corundum (aluminum oxide), Si–vacancy defect pair (Si<sub>Al</sub>–V<sub>O</sub>), charge -2, spin 1/2, about C1 symmetry, nucleus: O with 3 Al at 1.78 to 1.85 Å, 2.37 Å from the atom with the most spin
functional: PBEsol on HSE06 geometries
isotropic hyperfine interaction with the oxygen-17 nucleus: -77.3 MHz
uniaxial hyperfine constant b of the oxygen-17 nucleus (A∥ = a + 2b): -10.7 MHz
spin-up minus spin-down electron count in the atom's Voronoi cell: 0.083 electrons

monoclinic hafnia, W-for-Hf substitution, charge -2, spin 1, about C1 symmetry, nucleus: O with 3 Hf at 2.06 to 2.13 Å, 2.8 Å from the atom with the most spin
functional: PBEsol on HSE06 geometries
remark: this charge is never the stable one
isotropic hyperfine interaction with the oxygen-17 nucleus: -12.4 MHz
uniaxial hyperfine constant b of the oxygen-17 nucleus (A∥ = a + 2b): -1.33 MHz
¹⁷O quadrupole coupling constant: 0.68 MHz
spin-up minus spin-down electron count in the atom's Voronoi cell: 0.037 electrons